r²SCAN gives tetragonal YBiO2Cl2 in P4/nmm an electronic permittivity of 4.87.
r²SCAN gives orthorhombic Cs3BAs2 in Immm an electronic permittivity of 4.48.
r²SCAN gives trigonal KY(CO3)2 in P312 an electronic permittivity of 2.52, a lowest optical vibration at Γ of 83 cm⁻¹, a highest vibration at Γ, with the longitudinal shift of 1576 cm⁻¹ and a mean frequency of the polar vibrations of 143 cm⁻¹.
r²SCAN predicts that Ca2MgPN in Ima2 has an electronic permittivity of 7.07, a lowest optical vibration at Γ of 32 cm⁻¹, a highest vibration at Γ, with the longitudinal shift of 547 cm⁻¹ and a mean frequency of the polar vibrations of 125 cm⁻¹.
r²SCAN predicts that monoclinic LiTe2Cl3 in C2/m has an electronic permittivity of 6.35.
r²SCAN predicts that YCuTe2 in P3m1 has an electronic permittivity of 10.59, a lowest optical vibration at Γ of 69 cm⁻¹ and a highest vibration at Γ, with the longitudinal shift of 201 cm⁻¹.
HSE predicts that monoclinic Hg2Ge2O5 in C2 has an electronic permittivity of 3.15, a lowest optical vibration at Γ of 40 cm⁻¹ and a highest vibration at Γ, with the longitudinal shift of 936 cm⁻¹.
GGA-PBEsol gives tetragonal ordered Sr0.5Ca0.5ZrO3 in P42mc an electronic permittivity of 4.66, a lowest optical vibration at Γ of 48 cm⁻¹, a highest vibration at Γ, with the longitudinal shift of 770 cm⁻¹ and a mean frequency of the polar vibrations of 114 cm⁻¹.
r²SCAN gives demicheleite-(Br) (BiSBr) in Pnma an electronic permittivity of 7.32.
r²SCAN gives monoclinic SrPbI4 in P2/c an electronic permittivity of 4.75.
r²SCAN gives orthorhombic Cs2LiF3 in Cmcm an electronic permittivity of 2.27, a lowest optical vibration at Γ of -67 cm⁻¹ and a highest vibration at Γ, with the longitudinal shift of 602 cm⁻¹.
r²SCAN gives trigonal TiP2O6F2 in P-3m1 an electronic permittivity of 3.19.
r²SCAN gives Pb7GeS8 in P213 an electronic permittivity of 11.10.
r²SCAN predicts that orthorhombic Rb2CuVS4 in Fddd has an electronic permittivity of 4.54.
r²SCAN predicts that monoclinic LuCuTe2 in P2/m has an electronic permittivity of 10.90.
r²SCAN predicts that monoclinic Ca2P2O7 in C2/m has an electronic permittivity of 2.64, a lowest optical vibration at Γ of 91 cm⁻¹ and a highest vibration at Γ, with the longitudinal shift of 1217 cm⁻¹.
r²SCAN gives CaMg2Ga2N4 in Cm an electronic permittivity of 5.44, a lowest optical vibration at Γ of 111 cm⁻¹, a highest vibration at Γ, with the longitudinal shift of 760 cm⁻¹ and a mean frequency of the polar vibrations of 170 cm⁻¹.
r²SCAN predicts that cubic Na3AsS4 in I-43m has an electronic permittivity of 4.22, a lowest optical vibration at Γ of 70 cm⁻¹, a highest vibration at Γ, with the longitudinal shift of 423 cm⁻¹ and a mean frequency of the polar vibrations of 81 cm⁻¹.
r²SCAN predicts that rhombohedral CsBiS2 in R-3m has an electronic permittivity of 7.01.
r²SCAN predicts that monoclinic Sr3Ga2N4 in C2/c has an electronic permittivity of 5.82, a lowest optical vibration at Γ of 84 cm⁻¹, a highest vibration at Γ, with the longitudinal shift of 650 cm⁻¹ and a mean frequency of the polar vibrations of 181 cm⁻¹.
r²SCAN gives trigonal NaCa(BF4)3 in P312 an electronic permittivity of 1.57.
r²SCAN predicts that orthorhombic LiAlBr4 in Cmcm has an electronic permittivity of 3.00, a lowest optical vibration of 33 cm⁻¹, a highest vibration at Γ, with the longitudinal shift of 448 cm⁻¹ and a total width of the hyperbolic ranges of 224 cm⁻¹.
r²SCAN predicts that rhombohedral TlLuF6 in R-3 has an electronic permittivity of 2.32, a lowest optical vibration at Γ of 93 cm⁻¹ and a highest vibration at Γ, with the longitudinal shift of 567 cm⁻¹.
HSE06+D3 gives Pb2TeSe in R-3m an electronic permittivity of 20.61, a lowest optical vibration at Γ of 52 cm⁻¹ and a highest vibration at Γ, with the longitudinal shift of 146 cm⁻¹.
r²SCAN gives Cs2PdP2 in Cmcm an electronic permittivity of 6.68.
r²SCAN gives monoclinic AgRhS2 in P21/m an electronic permittivity of 12.07, a lowest optical vibration at Γ of 31 cm⁻¹ and a highest vibration at Γ, with the longitudinal shift of 397 cm⁻¹.
r²SCAN predicts that monoclinic Ag2PdI6 in C2/m has an electronic permittivity of 9.10.
r²SCAN gives trigonal K2SeO3 in P-3 an electronic permittivity of 2.51, a lowest optical vibration at Γ of 85 cm⁻¹ and a highest vibration at Γ, with the longitudinal shift of 824 cm⁻¹.
r²SCAN gives trigonal ordered Na0.5Li1.5SO4 in P-3 an electronic permittivity of 2.39, a lowest optical vibration of 66 cm⁻¹, a highest vibration at Γ, with the longitudinal shift of 1270 cm⁻¹ and a polar coupling factor 1/ε∞ − 1/ε0 of 0.335.
r²SCAN predicts that orthorhombic CsTaO3 in Pmma has an electronic permittivity of 3.49, a lowest optical vibration at Γ of -93 cm⁻¹ and a highest vibration at Γ, with the longitudinal shift of 943 cm⁻¹.
HSE gives half-Heusler LiZnAs in F-43m an electronic permittivity of 9.75, a lowest optical vibration at Γ of 180 cm⁻¹ and a highest vibration at Γ, with the longitudinal shift of 356 cm⁻¹.
r²SCAN gives LiTl2IrCl6 in P-3m1 an electronic permittivity of 4.02.